{"formula": "MnFeAl2Sn2", "sg": "P-4m2", "case": "-2.4% isotropic strain within the (001) plane", "xc": "DFT (LDA)", "net magnetic moment [μB per atom]": 0.40}
{"formula": "awaruite (Ni3Fe)", "xc": "TPSS", "net magnetic moment [μB per atom]": 1.20, "experiment": "saturation moment per atom 1.2 μB (Cu3Au type, 0 K, ordered state)"}
{"formula": "NbV3O8", "sg": "Cmmm", "case": "+6.75% shear strain between [001] and [100]", "xc": "SCAN", "net magnetic moment [μB per atom]": 0.33}
{"formula": "AlBiFe2O6", "sg": "R3", "xc": "DFT-PBE", "net magnetic moment [μB per atom]": 0.00}
{"formula": "VSnHfSe6", "sg": "P3m1", "case": "fixed VSnPtSe6 cell", "xc": "DFT-PBE", "net magnetic moment [μB per atom]": 0.13}
{"formula": "Pd2Ni3", "sg": "C2/m", "case": "spins ferromagnetic", "xc": "WC", "net magnetic moment [μB per atom]": 0.56}
{"formula": "CuSnO3", "sg": "R32", "case": "external pressure of 5 GPa", "xc": "DFT-PBEsol", "net magnetic moment [μB per atom]": 0.20}
{"formula": "Ni4ZnO5", "sg": "Immm", "case": "+1% isotropic strain within the (001) plane", "xc": "DFT-PBE", "net magnetic moment [μB per atom]": 0.78}
{"formula": "W2VN3", "sg": "P-6", "xc": "DFT-PBE", "remark": "doubtful: the smearing may have much effect on the result", "net magnetic moment [μB per atom]": 0.00}
{"formula": "Li4Cr3CoO8", "sg": "P2", "xc": "DFT-r2SCAN", "net magnetic moment [μB per atom]": 0.19}
{"formula": "MgMnSe2", "sg": "Cm", "case": "+1.5% isotropic strain within the (001) plane", "xc": "DFT-PBE", "net magnetic moment [μB per atom]": 1.25}
{"formula": "Ba2FeNbO6", "sg": "Amm2", "case": "-1.5% biaxial strain in the (001) plane", "xc": "DFT-PBE", "net magnetic moment [μB per atom]": 0.42}
{"formula": "BaMoS3", "sg": "P63/mmc", "xc": "PW91", "net magnetic moment [μB per atom]": 0.26}
{"formula": "Mg2CoGe2O7", "sg": "P-421m", "xc": "DFT-r2SCAN", "net magnetic moment [μB per atom]": 0.00}
{"formula": "BaFe2HfO6", "sg": "P4/mmm", "case": "fixed BaAl2HfO6 cell", "xc": "DFT-PBEsol", "remark": "doubtful", "net magnetic moment [μB per atom]": 0.40}
{"formula": "FeAl", "sg": "Pm-3m", "case": "+1% uniaxial strain along [001]", "xc": "DFT (LDA)", "net magnetic moment [μB per atom]": 0.33}